Simulation summary

Compound  System  Theory  Remark  Result
transformation of Si(CH3)(OSiH3)3 plus H3PO4 into CH4 plus Si(OSiH3)3(OP(O)(OH)2) under aqueous conditions  non-ionized species at 1 mol·L⁻¹ in pure water, solvent not modeled explicitly  PBE0-D3(BJ)/SMD//B3LYP-D4  checked against only a few measurements  reaction free energy at 25 °C -82.3 kJ mol⁻¹
process HCl + Si(OH)3(OAl(OH)2(H2O)) → Si(OH)4 + AlCl(OH)2(H2O) in the aqueous phase  non-ionized species at 1 mol·L⁻¹ in pure water, solvent not modeled explicitly  DLPNO-CCSD(T)/CBS//B3LYP-D4 plus ωB97M-V/SMD solvation  checked against only a few measurements  reaction free energy at 25 °C -20.6 kJ mol⁻¹
conversion of H2O and GeH2F(GeH3) to GeH4 and GeH2F(OH) in an aqueous medium  non-ionized species at 1 mol·L⁻¹ in pure water, solvent not modeled explicitly  ωB97M-V/C-PCM//B3LYP-D4  checked against only a few measurements  reaction free energy at 25 °C -18.1 kJ mol⁻¹
conversion of SiF4 and H2O2 to HF and SiF3(OOH) in an aqueous medium  non-ionized species at 1 mol·L⁻¹ in pure water, solvent not modeled explicitly  DLPNO-CCSD(T)/CBS//B3LYP-D4 plus ωB97M-V/SMD solvation  checked against only a few measurements; the continuum hydrates HF too weakly  reaction free energy at 25 °C 54.2 kJ mol⁻¹
the aqueous reaction Si(CH3)(OCH3)2(CH2OC(O)(C(CH3)(=CH2))) + H2O → Si(OH)(CH3)(OCH3)(CH2OC(O)(C(CH3)(=CH2))) + CH3OH  undissociated molecules at 1 mol/L in pure water, no explicit solvent  PBE0-D3(BJ)/SMD//B3LYP-D4  checked against only a few measurements  reaction free energy at 25 °C -11.6 kJ mol⁻¹
the aqueous reaction H2O2 + H16Si10 (SMILES [SiH2]1[SiH]2[SiH2][SiH]3[SiH2][SiH]1[SiH2][SiH]([SiH2]2)[SiH2]3) → H2O + H16OSi10 (SMILES O[Si]12[SiH2][SiH]3[SiH2][SiH]([SiH2][SiH]([SiH2]3)[SiH2]1)[SiH2]2)  undissociated molecules at 1 mol/L in pure water, no explicit solvent  DLPNO-CCSD(T)/CBS//B3LYP-D4 plus ωB97M-V/SMD solvation  checked against only a few measurements  reaction free energy at 25 °C -404.4 kJ mol⁻¹
the aqueous reaction H3PO4 + Ge(OH)4 → H2O + P(O)(OH)2(OGe(OH)3)  undissociated molecules at 1 mol/L in pure water, no explicit solvent  PBE0-D3(BJ)/SMD//B3LYP-D4  checked against only a few measurements  reaction free energy at 25 °C 5.7 kJ mol⁻¹
conversion of SiH2F2 and H2O to SiHF2(OH) and H2 in an aqueous medium  non-ionized species at 1 mol·L⁻¹ in pure water, solvent not modeled explicitly  ωB97M-V/C-PCM//B3LYP-D4  checked against only a few measurements  reaction free energy at 25 °C -104.1 kJ mol⁻¹
aqueous reaction H2O + H6O10Si6 (SMILES O[Si]12O[SiH]3O[SiH]4O[SiH](O3)O[SiH](O[SiH](O4)O1)O2) → H8O11Si6 (SMILES O[SiH]1O[SiH]2O[SiH](O1)O[SiH]1O[SiH](O2)O[Si](O)(O)O1)  non-ionized species at 1 mol·L⁻¹ in pure water, solvent not modeled explicitly  LC-ωPBE-D3(BJ)/SMD//B3LYP-D4  checked against only a few measurements  reaction free energy at 25 °C 16.9 kJ mol⁻¹
conversion of HF and Si(OH)2(NH2)(NHSiH3) to SiH3(NH2) and SiF(OH)2(NH2) in an aqueous medium  non-ionized species at 1 mol·L⁻¹ in pure water, solvent not modeled explicitly  ωB97M-V/C-PCM//B3LYP-D4  checked against only a few measurements  reaction free energy at 25 °C -79.0 kJ mol⁻¹
conversion of SiF(GeH3)3 and H2O to SiF(OH)(GeH3)2 and GeH4 in an aqueous medium  non-ionized species at 1 mol·L⁻¹ in pure water, solvent not modeled explicitly  ωB97M-V/SMD//B3LYP-D4  checked against only a few measurements  reaction free energy at 25 °C -88.3 kJ mol⁻¹; ΔE_rxn (electronic) -70.6 kJ mol⁻¹
the aqueous reaction H2O + SiH(OH)(SiH3)(OSiH3) → Si(OH)2(SiH3)(OSiH3) + H2  undissociated molecules at 1 mol/L in pure water, no explicit solvent  LC-ωPBE-D3(BJ)/SMD//B3LYP-D4  checked against only a few measurements  reaction free energy at 25 °C -87.3 kJ mol⁻¹
conversion of HF and SiF2(OH)2 to H2O and SiF3(OH) in an aqueous medium  non-ionized species at 1 mol·L⁻¹ in pure water, solvent not modeled explicitly  ωB97M-V/C-PCM//B3LYP-D4  checked against only a few measurements  reaction free energy at 25 °C -17.2 kJ mol⁻¹
process NH3 + Sn(OH)3(OSn(OH)3) → Sn(OH)3(NH2) + Sn(OH)4 in the aqueous phase  non-ionized species at 1 mol·L⁻¹ in pure water, solvent not modeled explicitly  PBE0-D3(BJ)/SMD//B3LYP-D4  checked against only a few measurements  reaction free energy at 25 °C 7.1 kJ mol⁻¹
the aqueous reaction Si(OH)(CH3)2(OSi(OH)3) + HF → SiF(OH)(CH3)2 + Si(OH)4  undissociated molecules at 1 mol/L in pure water, no explicit solvent  DLPNO-CCSD(T)/CBS//B3LYP-D4 plus ωB97M-V/SMD solvation  checked against only a few measurements; the continuum hydrates HF too weakly  reaction free energy at 25 °C -37.4 kJ mol⁻¹
conversion of HF and SiF3(NH2) to SiF4 and NH3 in an aqueous medium  non-ionized species at 1 mol·L⁻¹ in pure water, solvent not modeled explicitly  ωB97M-V/SMD//B3LYP-D4  checked against only a few measurements; the continuum hydrates HF too weakly  reaction free energy at 25 °C -42.9 kJ mol⁻¹; ΔE_rxn (electronic) -44.8 kJ mol⁻¹